Calculated properties

Within HISS + one-dimensional multiphonon theory with HSE06 coupling, the point defect Ru_Ge in germanium-I (total spin moment of 0 μB in the 0 charge state and 1 μB in the -1 charge state) (remark: the carrier changes its orbital on the way; from an extrapolated curve; such values missed their lab check badly, and real capture can be far faster) is found to have a direct MPE electron capture cross section at 300 K (initial charge 0) of 8.6e-15 cm².
Within ωB97M-V/SMD//B3LYP-D4, the second transition state in the aqueous cleavage of the Si-Si bond of Si(OH)3-SiH3 (a cluster model of silicon) by HO2⁻ (keeping its O-O bond) (3 further explicit waters, etchant at 1 mol/L, associative path; at this point: Si-Si breaks) is found to have a WBI of the Si–Si bond to the leaving group of 0.27, an IAO atomic charge at the Si centre of 1.84 e and a leaving Si atom charge (IAO) of -0.24 e.